Compound & Symmetry & Method & Result \\
\hline
KSn2I4Br & P21/c & r²SCAN & magnetic moment per atom 0.00 μ_B/atom \\
BaCu2Si2 & I4/mmm & r²SCAN & ρ 5.65 g/cc; E$_{hull}$ (compound itself excluded from the hull) 94 meV/atom; cohesive energy 4.09 eV/atom; electronic density of states at the Fermi level N(E$_F$) 0.39 per eV per atom \\